- SrRhSb (No. 14), (100) face, Sr-terminated, with Sb beneath: r²SCAN+rVV10 E_surf 0.7 J m⁻²
- SrMgSi (No. 62), N incorporated on the Si sublattice, at the defect's most favorable μ limit: r²SCAN with HSE06 band edges ΔH_f (E_F = E_VBM + E_g/2) 1.84 eV
- Ba2MgC6O6N6 (R-3), S on N's site: DFT-HSE06 (+/0) charge transition level above the VBM 4.08 eV, (+/0) charge transition level below the CBM 1.62 eV, (0/-) charge transition level above the VBM 4.98 eV, (0/-) charge transition level below the CBM 0.72 eV
- Sr4Se3S (No. 166), N incorporated on the Se sublattice, Wyckoff position 6c at (0, 0, 0.25): r²SCAN+rVV10 with HSE06 band edges (+/0) charge transition level above the VBM 0.49 eV, (+/0) charge transition level below the CBM 2.60 eV, (0/-) charge transition level above the VBM 1.40 eV, (0/-) charge transition level below the CBM 1.69 eV
- MoN2 (No. 187), (10-10) face, terminated by 2 N, with Mo beneath, from the bulk band edges: DFT-r2SCAN conduction band minimum below the vacuum level 4.0 eV
- Mg6CdZnO8 (No. 123), Li incorporated on the Zn sublattice: r²SCAN with HSE06 band edges (0/-) charge transition level above the VBM 0.04 eV, (0/-) charge transition level below the CBM 2.92 eV
- rutile TiO2 (No. 136), Br diffusing interstitially, 1+ charge state: DFT-HSE06 3D migration barrier 1.00 eV
- Sr2CaWO6 (I4/m), self-trapped electron: DFT-r2SCAN (remark: The perfect crystal gains by a distortion that a defect or a carrier set off in another calculation, so it is probably unstable at 0 K, and these numbers are for the undistorted form) stabilisation energy of the self-trapped state 0.69 eV, energy level below the conduction band minimum 1.39 eV, distortion energy E_dist 0.70 eV